LDA predicts that a two-dimensional crystal of Mg2H2O3 (biaxially strained in plane by +3%) (remark: without LO-TO splitting) has a highest zone-center phonon of 3831 cm-1.
CHGNet 0.3.0+D3(BJ) (machine-learned potential) gives AgCoO2 (R-3m) (+0.75% uniaxial strain along [0001]) (remark: without LO-TO splitting) a highest zone-center phonon of 490 cm-1.